Calculated properties

We ran r2SCAN+rVV10 on a shorted capacitor of polar (Pca21) Hf0.5Zr0.5O2 (001) between O-ended IrO2(100) electrodes (8 cation planes thick, ordered alloy, rutile IrO2 strained to fit the film, abrupt single-domain model, polarization counted from cubic fluorite, with 1 O removed for each outermost cation at its top interface, polarized away from the top interface, at the interface that the polarization points toward) (remark: not checked against measurements; an electrode reconstructed; the film reconstructed here) and found that its distance from the film's outermost cations to the electrode's first plane is 1.49 Å, its buckling of the electrode's first plane is 0.51 Å, its Bader charge of the nearer half of the electrode is -2.45 e/nm², its mean Bader charge of the film's outermost O is -1.15 e and its greatest height of the film's O beyond its outermost cations is 1.22 Å.
We ran HSE06 hybrid DFT on a F_O-Y_Hf pair in hafnium silicate (HfSiO4) in I41/amd (charge -1, spin 1/2, about Cs symmetry, nucleus: Si with 3 O at 1.63 to 1.64 Å and 1 F at 1.95 Å, with the most spin) (remark: this charge is never the stable one; the isotropic part lacks core polarization) and found that its isotropic ²⁹Si hyperfine coupling a is -628 MHz and its axial ²⁹Si hyperfine coupling b (A∥ = a + 2b) is -39.7 MHz.